interstitial Bi in amorphous Cu50Ta50 (largest interstitial voids as initial sites, relaxed, arithmetic mean over sites) was studied in r²SCAN (remark: not checked against measurements; a learned potential made the glass; other atoms move most in some hops), where its solution energy at the easiest hop's saddle against bulk Bi equals 2.79 eV.

Within optB86b-vdW on r²SCAN geometries, solute Ge atoms in zirconium mononitride (space group Fm-3m) (chemical potentials bounded by the elemental phases or spontaneous vacancy formation, competing compounds not considered) (remark: not checked against measurements) is found to have an equilibrium E_a for interstitial diffusion from the ground-state site, Zr-rich of 8.60 eV and an equilibrium E_a for interstitial diffusion from the ground-state site, N-rich of 9.08 eV.

A pair made of gallium substituting for aluminum and lanthanum substituting for aluminum in α-aluminum oxide (space group R-3c) (charge +2, spin 1, about C1 symmetry, nucleus: Al with 6 O at 1.78 to 2.24 Å, 6.63 Å from the atom with the most spin) was studied in r²SCAN on HSE06 geometries (remark: the isotropic part lacks core polarization), where its isotropic component of the aluminum-27 hyperfine interaction equals -7.72 MHz and its ²⁷Al anisotropic hyperfine constant b (A∥ = a + 2b) equals -0.24 MHz.

An N atom (in NH; bonded to H, and to 2 Ge of the surface) of reacted NH (inserted into a surface Ge-Ge bond) on Ge(100)-p(2×2) (clean, buckled dimers) (at a coverage of 0.78/nm²) was studied in HSE06 ΔSCF on r²SCAN+rVV10 geometries (remark: not checked against measurements; other products may be lower), where its N 1s chemical shift referenced to the nitrogen atom bonded to 3 H in the free NH3 molecule equals -3.68 eV.